First-principles data

We ran DFT (r2SCAN) on Sc segregant at the Al-terminated Cu(111)/α-Al₂O₃(0001) coincidence interface (most stable site, one solute atom per 0.72 nm², matched at 13:4 surface cells, rotated by 13.9°, Al2O3 strained by -4.2% and -4.2%) (remark: an idealized interface, with no sites tried inside the Al2O3) and found that its d_min(Sc-O) at the Sc solute is 2.00 angstrom, its d_min(Sc-Cu) at the Sc solute is 2.41 angstrom, its Sc solute charge from Bader analysis is 1.83 e and its Voronoi volume of the Sc solute is 12.6 Å^3.